Simulation summary

formula; symmetry; system; functional; remark; result
ferroelectric orthorhombic (Pca2_1) Hf0.5Zr0.5O2(111) sandwiched between short-circuited Ir(111) electrodes; -; 6 cation planes thick, ordered alloy, fcc Ir strained to fit the film, abrupt single-domain model, polarization counted from cubic fluorite, polarized from bottom to top, with one O vacancy in the outermost layer at the bottom interface, one per 45 Å², neutral cell; r²SCAN+rVV10; not checked against measurements; "relaxed d_min(vac–Zr) 2.08 Å; relaxed d_min(vac–O) 2.15 Å; relaxed d_min(vac–Ir) 1.71 Å; relaxed d_min(vac–Hf) 2.05 Å"
bixbyite In2O3; -; pair made of an Al dopant on an In site and a Hf dopant on an In site, charge +1, on the In site with 6 O at 2.18 Å and the In site with 6 O at 2.13 to 2.23 Å, atom: Hf with 6 O at 2.05 to 2.18 Å, part of the defect; DFT (r2SCAN); -; Hf Bader charge q (ground state) 2.62 e
Zr2Al2O7 (amorphous); -; reaction Zr-O + HCl → Zr-Cl + H-O of one molecule with one Zr-O bond, at one 2.06 Å bond chosen for a low-lying TS, where the attacked Zr has 7 O neighbors and the leaving O has 1 Al and 2 Zr, at 101° and 137° to the bond; PBE0-D3(BJ) on r²SCAN+rVV10 geometries; "the same calculation in r2SCAN+rVV10 missed its lab check on reaction energies; a learned potential made the glass; other bonds change too; the search is unsure in glasses with a metal; the molecule falls apart with no barrier; the attacked bond doesn't fully break"; product-state energy with the free molecule plus empty glass as the zero of energy (negative = more stable) -0.35 eV
amorphous In-Zn oxide (In:Zn = 1:5); -; Zn atom (bonded to 4 O at 1.93 to 1.99 Å) (the lower in coupling of 2 such), defect-free, quenched sample 4; DFT (r2SCAN); "such values missed their lab check; a learned potential made the glass"; "⁶⁷Zn NQCC (C_Q) -17.9 MHz; asymmetry ηQ of the quadrupole coupling tensor 0.81"
elementary step HCOOH(ad) → HCOO(ad) + H(ad) on acac-modified Rh(111) (ligand density 1.9 nm⁻²); -; 1.57 nm² cell, acac: acetylacetonate; r²SCAN+rVV10//rev-vdW-DF2; "the same calculation in rev-vdW-DF2 missed its lab check on clean surfaces' barriers; the slab's lower magnetic state isn't used; the clean surface's value is doubtful; the clean surface's cell may differ in width"; transition-state energy relative to that on the clean surface, both referenced to the gas phase -0.21 eV
(2×1) Ge(100) with H on every dimer atom, one each, after 1.6 nm⁻² of the H is displaced by Br; -; A = 1.28 nm² per surface cell; r²SCAN+rVV10; -; number of broken back bonds per cell 0
AbC CbA-derived HfSSe/HfSe2 bilayer with the upper HfSSe layer translated by 5/6 of the long diagonal, S-Hf-Se from the bottom; -; upper-case anion and lower-case cation sites, lettered from below, strained to a common lattice, AbC AcB located at 1/3; r²SCAN+rVV10; not checked against measurements; "total energy relative to the AbC AcB stacking 38.50 meV per unit cell; interlayer separation measured between the facing planes of atoms 3.441 Å; electrostatic potential of the top vacuum region relative to the bottom one -73.6 mV"
gas-phase dissociative ionization e⁻ + GeHEt3 → GeHEt2 + C2H5⁺ + 2 e⁻; -; -; CCSD(T)//ωB97X-D3(BJ); not checked against measurements; thermodynamic energy threshold E_thr at 0 K 11.38 eV
Ti atom inserted into amorphous AlN; -; for q = 0, averaged over cells with only the lowest-energy site of each counted; PBEsol on r²SCAN geometries; "not checked against measurements; a learned potential made the glass; this method may prefer other sites"; "incorporation energy with respect to bulk Ti 0.81 eV; solution energy relative to a free titanium atom -5.01 eV"
β-ZrF4(100) with one added ZrF4 unit; -; reaction ZrH* + F* + SiH4(g) → ZrH2* + SiH3F(g) at the added Zr atom (originally bonded to 6 F), 1.54 nm² cell; ωB97M-V//r²SCAN+rVV10; not checked against measurements; ligand uptake energy (negative = exothermic) 0.65 eV
H3PO4-mediated Si–O bond scission in the SiO2 model cluster Si(OSiH3)F2-OSiH3 in water; -; associative pathway, 2 additional explicit waters, etchant concentration 1 mol/L; ωB97M-V/SMD//B3LYP-D4; this method missed its lab check; "free energy of the pre-reaction complex with respect to the isolated reactants at 25 °C 26.6 kJ mol⁻¹; Gibbs free energy of the first intermediate (adduct) relative to the separated reactants at 25 °C 28.9 kJ mol⁻¹; relative free energy at 25 °C of the adduct formed as the second intermediate, with the sum of the isolated reactants set to zero 52.3 kJ mol⁻¹; ΔG(TS3, Si–O cleavage) vs. separated reactants at 25 °C 59.2 kJ mol⁻¹; ΔGPC relative to isolated reactants (T = 25 °C) 31.8 kJ mol⁻¹"
HfO2 (polar orthorhombic Pca2₁) doped with La on 6.25% of the cation sublattice and charge-balanced by vacancies on 1.56% of O sites; -; Hf30La2O63 SQS (one configuration), (001) film strained biaxially by -2%, collective polarization reversal, o-t-o path; HSE06 on r²SCAN+rVV10 geometries; the tetragonal structure is distorted; calculated energy band gap (at the transition state) 5.76 eV
reaction TiCpCl3* + SiCl3* → TiCpCl2* + SiCl4* on Si/Ti-terminated C54-TiSi2(131) (axes a < b < c); -; -; r²SCAN+rVV10//rev-vdW-DF2; this method puts whole depositions too far uphill; reaction energy E_rxn, non-interacting separate adsorbates 0.84 eV
ferroelectric orthorhombic HfO2; -; pair made of an Y dopant on a Hf site and a H interstitial defect, charge -2, C1 symmetry, local vibrational mode: the 3rd highest of 3; DFT (r2SCAN); -; "harmonic frequency ω 1135 cm^-1; harmonic wavenumber for a supercell of 96 lattice sites with single-k-point sampling 1134 cm^-1; harmonic vibrational frequency of the deuterated defect (H → D) 844 cm^-1"
gaseous PtCl2(CO)2; -; name: dicarbonyldichloroplatinum; binary-encounter-Bethe (BEB) theory on G0W0 levels//ωB97X-D3(BJ); not checked against measurements; "total electron-impact ionization cross section Q_ion(100 eV) 18.2 Å²; total electron-impact ionization cross section Q_ion(200 eV) 14.8 Å²; total electron-impact ionization cross section Q_ion(500 eV) 8.85 Å²; total electron-impact ionization cross section Q_ion(1000 eV) 5.41 Å²"
Ru(CH3)Cp(CO)2 adsorbed on Ru(0001) precovered with 6.3 CH3 per nm²; -; lateral cell area: 1.59 nm²; optB88-vdW//rev-vdW-DF2; "the same calculation in rev-vdW-DF2 missed its lab check on clean surfaces; the layer rearranges into a higher form than its reference, and a lower one may exist; it may split as it lands; the search may have missed a lower arrangement of the layer"; coverage-induced change in adsorption energy from the clean surface (positive if weaker) 1.26 eV
thermal ALD of Mo5Si3 on Si-terminated Mo5Si3(110) from MoOCl4, then Si2H6; -; doses: 10 Pa for 2 s then 100 Pa for 10 s, with 5 s purges; a mean-field microkinetic model on rev-vdW-DF2 (worse than guessing on published processes); "this model missed its lab check; saturation is unsure, as dense layers rebuild the surface; no growth of Mo5Si3, with solid SiO2 favoured; that may be false, as this functional puts deposition too far uphill"; "net Mo gain per ALD cycle at a substrate temperature of 100 °C 0.00 atoms/nm²; net Si gain per ALD cycle at a substrate temperature of 100 °C 0.00 atoms/nm²; net Mo gain per ALD cycle at a substrate temperature of 200 °C 0.00 atoms/nm²; net Si gain per ALD cycle at a substrate temperature of 200 °C 0.00 atoms/nm²; net Mo gain per ALD cycle at a substrate temperature of 300 °C 0.00 atoms/nm²; net Si gain per ALD cycle at a substrate temperature of 300 °C 0.00 atoms/nm²"
the aqueous oxidation of the Si-H bond of SiH3-H by H2SO5; -; 3 further explicit waters, etchant at 1 mol/L, its parts already together, one-step oxidation; r²SCAN-D4/SMD//B3LYP-D4; this method missed its lab check; "free energy of the pre-reaction complex with respect to the isolated reactants at 25 °C 26.6 kJ mol⁻¹; activation free energy ΔG‡ with respect to the isolated reactants for Si–H/O–O cleavage and Si–O/H–O formation with 2 H transferred at 25 °C 88.0 kJ mol⁻¹; ΔGPC relative to isolated reactants (T = 25 °C) -399.3 kJ mol⁻¹"
aqueous cleavage of the Ge-Ge bond of GeH3-GeH3 (a cluster model of germanium) by acid hydrolysis with H3O⁺; -; 3 more waters included explicitly, 1 mol dm⁻³ etchant, proceeds directly with no adduct; B3LYP-D4/C-PCM; "this method missed its lab check; ωB97M-V's barriers for Ge and SiGe are far above those from measured etch rates"; Gibbs free energy at 25 °C of the upper point relative to the lower point (points taken from the ωB97M-V barrier) 196.0 kJ mol⁻¹
MoH2Cp2* → MoH2(Cp)* + (Cp)* on Mo(110) precovered with 11.4 O per nm²; -; lateral cell area: 1.75 nm²; harmonic transition-state theory on optB88-vdW//rev-vdW-DF2; "the same calculation in rev-vdW-DF2 missed its lab check on clean surfaces' barriers; an adsorbate's ring lies on the surface, and has nearly left its metal; the layer has a lower arrangement that the search missed; the barrier may be far too high, as the path may not begin at the reactant's lowest pose; the saddle has no imaginary mode on a rigid slab; the layer rearranges into a higher form than its reference, and a lower one may exist; may be too fast, as any rise to the separated fragments isn't counted"; "log10 of the forward rate coefficient in s⁻¹ at 200 °C 3.7; log10 of the forward rate coefficient in s⁻¹ at 300 °C 5.2; log10 of the forward rate coefficient in s⁻¹ at 400 °C 6.3"
gas-phase dissociative ionization e⁻ + HiPr-fmd → CH3CHNHCHNCH(CH3)2 + CH3⁺ + 2 e⁻; -; parent molecule: N,N'-diisopropylformamidine; CCSD(T)//ωB97X-D3(BJ); -; thermodynamic energy threshold E_thr at 0 K 13.31 eV
Pca2_1 Hf0.5Zr0.5O2 (111) slab in vacuum (6 cation layers); -; polar axis c, Hf and Zr in alternate planes, 1×2 cell, with 2 × (OH⁻ added on the positive face and H⁺ added on the negative face), doped with 1 Si for Hf per 91 Å² cell, dopants in the outermost cation layer at the polarization's positive face; PBEsol on r²SCAN+rVV10 geometries; "the same calculation in r2SCAN+rVV10 missed its lab check; includes a lasting rearrangement of the host"; ΔE_seg of Si from the film centre (favourable if < 0) -1.467 eV per Si
ligand substitution [Ba(H2O)9]²⁺ + H2PO4⁻ ⇄ [Ba(H2PO4)(H2O)8]⁺ + H2O in aqueous medium; -; ligand, in any protonation state: phosphate; PBE0-D3(BJ)/SMD//B3LYP-D4 with no outer waters; "the same calculation in ωB97M-V/SMD missed its lab check; the method's mean absolute error on like measurements is 10.0 log units"; base-10 logarithm of the binding constant K at 25 °C 0.1
wurtzite BeO; P6_3mc; Bi dopant on a Be site; r²SCAN with HSE06 band edges; "spin-orbit coupling matters here, and is left out; an unsure finite-size correction; the host's gap may be too narrow"; "transition level ε(+3/+2) measured from the VBM 1.03 eV; transition level ε(+3/+2) measured down from the CBM 8.53 eV; transition level ε(+2/+1) measured from the VBM 1.98 eV; transition level ε(+2/+1) measured down from the CBM 7.58 eV; transition level ε(-2/-3) measured from the VBM 8.08 eV; transition level ε(-2/-3) measured down from the CBM 1.49 eV"
w-Al0.67Sc0.33N(0001) capacitor (Mo(110) electrodes, shorted, V = 0); -; 8 cation planes thick, ordered alloy with zigzag chains of the rarer cation, bcc Mo strained to fit the film, abrupt single-domain model, with 1/3 N added for each outermost cation at its top interface, polarized away from the top interface, planes counted from the interface that the polarization points away from; r²SCAN+rVV10; "not checked against measurements; an electrode reconstructed"; "out-of-plane polar offset Δz(cation–anion) at cation plane 1 0.52 Å; out-of-plane polar offset Δz(cation–anion) at cation plane 2 0.50 Å; out-of-plane polar offset Δz(cation–anion) at cation plane 3 0.51 Å; out-of-plane polar offset Δz(cation–anion) at cation plane 4 0.51 Å; out-of-plane polar offset Δz(cation–anion) at cation plane 5 0.51 Å; out-of-plane polar offset Δz(cation–anion) at cation plane 6 0.51 Å"
an extra Pd atom in amorphous Ru50Zr50; -; relaxed from the largest voids, mean over sites; PBEsol on r²SCAN geometries; "the same calculation in r2SCAN missed its lab check; a learned potential made the glass; single hops understate the barrier to diffusion"; lowest single-hop migration barrier 1.11 eV
reactant complex of the gas-phase protolysis Ir(acac)(CO)2 + CH3CH(CH3)OH → Ir(CH3CH(CH3)O)(CO)2 + Hacac; -; "singlet; Hacac: acetylacetone (enol), acac: acetylacetonate"; r²SCAN-D4//ωB97X-D3(BJ); not checked against measurements; H − H(separated reactants) at 298 K -23.8 kJ mol⁻¹
amorphous Ga-Zn-O with Ga:Zn = 1:1; -; O atom (bonded to 2 Ga and 1 Zn at 1.83 to 2.07 Å), quenched, defect-free, sample ID 6; DFT (r2SCAN); "such values missed their lab check; a learned potential made the glass"; "¹⁷O QCC (C_Q) 4.98 MHz; asymmetry ηQ of the quadrupole coupling tensor 0.62"
amorphous In-Zn oxide (In:Zn = 1:2); -; "Zn atom (bonded to 4 O; to 5 O without the defect; 2.20 Å from the defect) at interstitial H (charge -1; as a hydroxyl; nearest metals Zn at 2.2 Å, Zn at 2.2 Å, Zn at 2.6 Å, In at 2.7 Å and In at 2.9 Å)"; DFT (r2SCAN); "not checked against measurements; a learned potential made the glass; it may ionize in a larger cell; metals trap two of the electrons, and in HSE06 such forms are almost never as stable as charge +1; without the cell's charged background, about 0.2 eV higher per unit of positive charge; with the core hole its sign may differ"; "initial-state zinc 1s core-electron binding energy minus its mean value in the film without defects 0.26 eV; initial-state Zn 1s core-level shift (CLS) from the same atom's binding energy in the pristine structure 0.43 eV"
IrSi; Pnma; MnP prototype, b < a < c setting, pure shear stress on (001) along [010], other strains free to relax; DFT (r2SCAN); not checked against measurements; engineering shear strain γ at the ideal shear strength 13 %
amorphous Ga-Zn-O with Ga:Zn = 5:1; -; "O atom (neighbours Ga at 1.86 Å (which has 4 O), Ga at 1.89 Å (4 O), Ga at 1.98 Å (4 O); 1.81 Å from the defect) at an O vacancy (charge +2; the missing O was bonded to 3 Ga; nearest metals Ga at 1.8 Å, Ga at 2.4 Å, Ga at 2.6 Å, Ga at 2.9 Å and Ga at 3.3 Å)"; DFT (r2SCAN); "such values missed their lab check; a learned potential made the glass; includes a lasting rearrangement of the glass"; "¹⁷O QCC (C_Q) 5.74 MHz; asymmetry ηQ of the quadrupole coupling tensor 0.39"
4H-SiC; P6_3mc; pair made of a B dopant on a C site and a P dopant on a C site, 4H polytype, charge +1, spin 1/2, on the quasi-cubic site of C and the quasi-cubic site of C, about C1 symmetry, nucleus: Si with 3 C at 1.88 to 1.89 Å and 1 B at 1.94 Å, 1.94 Å from the atom with the most spin, mean of 2 alike; hybrid DFT (HSE06); -; "atomic spin population (Voronoi partitioning) 0.004 electrons; s-projected spin magnetization within the atom's PAW sphere -0.002 electrons; p-orbital spin population in the atom's PAW sphere -0.004 electrons; d-orbital spin population in the atom's PAW sphere 0.005 electrons"